{"formula": "Σ5 (310)[001] symmetric tilt grain boundary of Cu3Au-type Al3Sc with substitutional S on Sc sites", "case": "0.95 solutes per nm² of boundary", "xc": "RPBE", "remark": "not checked against measurements", "energy of segregation from the same kind of site in bulk Al3Sc to the most stable site (negative if bound) [eV]": -1.52}
{"formula": "clean Co(0001)", "case": "bis(dimethylamino)dimethylsilane adsorbed, 0.84 nm² surface unit cell", "xc": "transition-state theory on r2SCAN+rVV10", "remark": "crowded by its periodic images", "activation energy for molecular desorption from the Arrhenius equation at 250 °C [eV]": 1.34, "log10(A_des / s⁻¹) for molecular desorption at 250 °C": 20.3, "150 °C rate constant for desorption as the intact molecule, as log10(k/s⁻¹)": 4.3, "250 °C rate constant for desorption as the intact molecule, as log10(k/s⁻¹)": 7.3, "350 °C rate constant for desorption as the intact molecule, as log10(k/s⁻¹)": 9.4, "450 °C rate constant for desorption as the intact molecule, as log10(k/s⁻¹)": 10.9}
{"formula": "hydroxylated m-HfO2(-111) slab with 2.3 singly coordinated and 2.3 bridge-bonded OH groups per nm² of surface", "case": "surface Hf atom (bonded to 6 O, and to 2 O of the adsorbate; 1.6 Å below the adsorbate-free surface's top heavy atom) beside the adsorbed product of the step O-Hf(NEtMe)3* + O3 → O-Hf(NEtMe)2(NMeCHMe-OOOH)* (earlier: Hf(NEtMe)4 binds at O-H and loses NEtMe as HNEtMe), adsorbed at a surface density of 0.76 × 10¹⁴ per cm²", "xc": "PBEsol ΔSCF on r2SCAN+rVV10 geometries", "remark": "its lab check passed, but had no case like this; the product may have lower forms; less sure for a transition metal in a compound", "XPS chemical shift of Hf 4f7/2 from the substrate component [eV]": 0.24}
{"formula": "β-Si3N4", "sg": "P63/m", "case": "C on Si's site, charge +1, spin 1/2, about Cs symmetry, nucleus: Si with 4 N at 1.73 to 1.75 Å, 3.34 Å from the atom with the most spin, mean of 2 alike", "xc": "PBEsol on HSE06 geometries", "remark": "the isotropic part lacks core polarization", "A_iso(²⁹Si) [MHz]": 3.26, "anisotropic ²⁹Si hyperfine constant b (A∥ = a + 2b) [MHz]": -0.47}
{"formula": "slab model of the antipolar orthorhombic Pbca ZrO2 (001) surface (free-standing, 8 cation layers)", "case": "indexed with a = 10.1 Å, b = 5.3 Å, c = 5.1 Å, no adsorbates", "xc": "one-shot HSE06 on r2SCAN+rVV10 orbitals and geometries", "remark": "this method missed its lab check; the k-mesh can miss a band edge", "IE from the bulk valence band edge (two-face mean) [eV]": 7.96}
{"formula": "diamond cubic silicon", "sg": "Fd-3m", "case": "nearest-neighbor V_Si–Ga_Si pair, spin-polarized, total moment 1 μB at charge state 0 and 2 μB at charge state -1", "xc": "DD-r2SCAN", "remark": "the spin is unsure", "E(0/-) - E_VBM [eV]": 0.61, "E_CBM - E(0/-) [eV]": 0.54}
{"formula": "gas-phase ion-pair formation e⁻ + Ti(NH2)3(NMe2) → Ti(NH2)2(NMe2)⁺ + NH2⁻ + e⁻", "xc": "ωB97M-V//ωB97X-D3(BJ)", "remark": "not checked against measurements", "thermochemical threshold at 0 K [eV]": 9.07}
{"formula": "aqueous-phase scission of the silicon–oxygen bond in SiF3-OSi(OH)F2 (a molecular model for SiO2) by HF", "case": "with 3 extra explicit water molecules and 1 M etchant, via an associative route", "xc": "ωB97M-V/SMD//B3LYP-D4", "remark": "this method missed its lab check", "Gibbs free energy of TS4 (Si–O cleavage and H transfer) relative to the separated reactants at 25 °C [kJ/mol]": 5.8, "Gibbs free energy of the product complex relative to the separated reactants at 25 °C [kJ/mol]": 4.5}
{"formula": "Si0.5Ge0.5(100)-(2×1) slab with one H adsorbed on each atom of the surface dimers", "case": "butanethiol adsorbed, supercell area 1.22 nm², p_gas = 10 Pa", "xc": "transition-state theory on ωB97M-V//r2SCAN+rVV10", "remark": "not checked against measurements; one random arrangement of the alloy", "common logarithm of the fraction of sites occupied by the intact molecule at equilibrium at 250 °C, disregarding reactions": -8.6}
{"formula": "missing O atom with H added, near the boundary of amorphous HfO2 on amorphous SiO2", "case": "1.2 Å from interface 1 on the amorphous HfO2 side", "xc": "HSE06", "remark": "one site in one model", "net spin moment of the cell at charge +1 [μ_B]": 0.00, "nearest-neighbour distance of the H atom (H–Hf), q = +1 [Å]": 2.021, "Q(H) from IAO analysis, charge state +1 [e]": -0.33}
{"formula": "surface reaction Mo(CH3C(CH2)(CH3)N)(ads) → Mo(ads) + CH3C(CH2)(CH3)N(ads) on Mo5Si3(110) (Si termination)", "xc": "harmonic transition-state theory on RPBE//rev-vdW-DF2", "log10 k_fwd (s⁻¹) at 200 °C": 1.9, "log10 k_fwd (s⁻¹) at 300 °C": 3.7, "log10 k_fwd (s⁻¹) at 400 °C": 4.9, "common logarithm of the rate constant of the back reaction in s⁻¹ per site, at 300 °C and unit coverages": 8.8}
{"formula": "MoHfP", "sg": "P-62m", "case": "r²SCAN geometry", "xc": "r2SCAN with spin–orbit coupling", "specific Sharvin conductance, (0001) plane [×10¹⁵ S/m²]": 0.364, "specific Sharvin conductance, (10-10) plane [×10¹⁵ S/m²]": 0.198, "specific Sharvin conductance, (11-20) plane [×10¹⁵ S/m²]": 0.199, "specific Sharvin conductance, (10-11) plane [×10¹⁵ S/m²]": 0.332}
{"formula": "fcc Cu Σ13(510)[001] STGB", "xc": "r2SCAN", "maximum interstitial hole radius (hole center to nearest nucleus) [Å]": 2.04}
{"formula": "dehydrated surface of amorphous SiO2 bearing strained, exposed Si centers and 1.4 free OH groups per square nanometer", "case": "reaction BuSH → SBu* + H* (by S-H scission, opening one of the surface's Si-O bonds; BuSH = butanethiol), supercell area 1.45 nm², p_gas = 10 Pa", "xc": "transition-state theory on ωB97M-V//r2SCAN+rVV10", "remark": "r2SCAN+rVV10 missed its lab check on sticking probabilities; one patch of a glass that a learned potential made; the slab has a lower form", "Ea(from adsorbed state, 250 °C) in the Arrhenius rate law [eV]": 0.56, "decadic logarithm of the rate coefficient in s⁻¹ for reaction out of the adsorbed state at 250 °C": 7.5, "log10 of the back-reaction rate constant in s⁻¹ at 250 °C": 0.1, "log10 of the gross forward rate per site in s⁻¹ at 250 °C, not corrected for the reverse reaction": 3.7}
{"formula": "wurtzite ZnO with Be on 4.17% of the cation sites", "case": "stress-free, one quasi-random Zn46Be2O48 cell, single domain", "xc": "r2SCAN+rVV10", "remark": "not checked against measurements", "e33 [C/m²]": 1.31, "e31 [C/m²]": -0.66, "e15 [C/m²]": -0.52, "clamped-film piezoelectric coefficient e31,f [C/m²]": -1.33}
{"formula": "adatom of H on the S face on free-standing monolayer WSSe (Janus 2H)", "xc": "r2SCAN+rVV10", "remark": "the same atoms are lower as another defect; not checked against measurements", "formation energy for charge state q = 0, with H2 gas as the source [eV]": 1.83}